When the recoil ejection of MoF from the surface of surface obtained by adding 3.6 F atoms per nm² to bare Mo(110) (9.093 eV outward recoil normal to the surface applied to all of MoF including shared ligands, one trajectory, 10 Mo-Mo and 2 F-Mo bonds to the surface, Mo 1.43 Å below the highest atom, A = 0.84 nm², T = 0 K) is calculated with r2SCAN molecular dynamics, the out-of-plane translational kinetic energy of the MoF group at time 14.61 fs is 7.76 eV, the out-of-plane translational kinetic energy of the MoF group at time 29.61 fs is 5.97 eV, the out-of-plane translational kinetic energy of the MoF group at time 46.19 fs is 4.63 eV, the out-of-plane translational kinetic energy of the MoF group at time 64.3 fs is 3.58 eV, the out-of-plane translational kinetic energy of the MoF group at time 85.42 fs is 2.53 eV and the out-of-plane translational kinetic energy of the MoF group at time 114.84 fs is 1.56 eV.